{"formula": "Si2ON2", "sg": "Cmc21", "case": "Sr on Si's site", "xc": "HSE", "remark": "a further charge may be stable", "highest stable charge [e]": 2, "lowest stable charge [e]": -2}
{"formula": "cubic perovskite strontium titanate", "case": "Zn_Sr defect", "xc": "r2SCAN with HSE06 band edges", "remark": "the carriers may be the host's own; a charge may not be stable", "highest stable charge [e]": 2}
{"formula": "alpha-Al2O3", "sg": "R-3c", "case": "B on Al's site", "xc": "DD-RSH-CAM", "highest stable charge [e]": 4, "lowest stable charge [e]": -2}
{"formula": "rutile tin dioxide", "sg": "P4_2/mnm", "case": "Pd_i defect", "xc": "DD-RSH-CAM", "remark": "a further charge may be stable; a lower state may be missing; this method missed its lab check", "highest stable charge [e]": 4, "lowest stable charge [e]": 0.00}